Computed values

Q: What does PET-MAD-S 1.6 (machine-learned potential) give for Cu2GePAs (space group P4mm)?
A: The energy of formation is 0.2 eV per atom.

Q: What does revPBE give for half-Heusler LiMgBi (space group F-43m)?
A: The energy of formation is -0.4 eV per atom.

Q: What does PBE+U give for K4Mn3ZnF12 (space group Im-3m)?
A: The energy of formation is -3.0 eV per atom.

Task: estimate the SevenNet-l3i5 (machine-learned potential) result for Ba2LaNbS6 (space group C2/m).
Answer: energy of formation -1.7 eV per atom

Task: estimate the PBEsol result for Li6CoAs2 (space group P-62m).
Answer: energy of formation -0.2 eV per atom

Q: What does r2SCAN give for GaYSb2 (space group P3m1)?
A: The energy of formation is -0.4 eV per atom.

Task: estimate the optB88-vdW result for Mg14AlSb (space group P-6m2) (remark: doubtful: it includes the strain energy of another functional's geometry).
Answer: energy of formation 0.0 eV per atom

Q: What does PET-OMat-S (machine-learned potential) give for Rh2MnSi (space group Fm-3m)?
A: The energy of formation is -0.6 eV per atom.

Q: What does PBE give for Ag3Cu2CoSn2 (space group R3m) (remark: doubtful: it includes the strain energy of another functional's geometry)?
A: The energy of formation is 0.3 eV per atom.

Task: estimate the PBE result for ReMoSe2S2 (space group P3m1) (remark: doubtful: it includes the strain energy of another functional's geometry).
Answer: energy of formation -0.5 eV per atom

Task: estimate the PBE result for NaSb2NbO6 (space group P4mm) (remark: doubtful: it includes the strain energy of another functional's geometry).
Answer: energy of formation -1.6 eV per atom

Task: estimate the SevenNet-l3i5+D3(BJ) (machine-learned potential) result for ordered Sc0.625Al0.375N (space group R-3m).
Answer: energy of formation -1.8 eV per atom

Task: estimate the WC result for CaTiO3 (space group Amm2) (remark: doubtful: it includes the strain energy of another functional's geometry).
Answer: energy of formation -3.2 eV per atom
Experimentally, CaTiO3 (Pnma) has a formation enthalpy of -1660.6 kJ/mol (298 K).

Task: estimate the r2SCAN result for Sr2RuSnO6 (space group I4/m) (remark: not the ground state).
Answer: energy of formation -2.2 eV per atom

Q: What does r2SCAN give for MoPtS4 (space group P-6m2) (remark: doubtful: it includes the strain energy of another functional's geometry)?
A: The energy of formation is -0.3 eV per atom.

Q: What does PBEsol give for TlO4F (space group F-43m) (remark: doubtful: it includes the strain energy of another functional's geometry)?
A: The energy of formation is 1.1 eV per atom.